zinc blende SiC, complex of B substituting for C and B substituting for C (B$_\text{C}$–B$_\text{C}$), 3C polytype, charge -1, spin 1/2, about C2v symmetry, nucleus: C with 4 Si at 1.88 to 1.91 Å, 3.11 Å from the atom with the most spin, mean of 2 alike / r2SCAN on HSE06 geometries (remark: in a test radical the isotropic part was over 25% off the all-electron value) / isotropic ¹³C hyperfine coupling a: 22.6 MHz / axial ¹³C hyperfine coupling b (A∥ = a + 2b): 5.31 MHz
C (Fd-3m), complex of substitutional B and substitutional Ge (B$_\text{C}$–Ge$_\text{C}$), charge 0, spin 1/2, about C3v symmetry, nucleus: C with 1 B at 1.54 Å and 3 C at 1.54 Å, 1.54 Å from the atom with the most spin, mean of 3 alike / DD-PBE0 on HSE06 geometries / isotropic ¹³C hyperfine coupling a: 0.28 MHz / axial ¹³C hyperfine coupling b (A∥ = a + 2b): 5.07 MHz / net spin on the atom (in its Voronoi cell): 0.035 electrons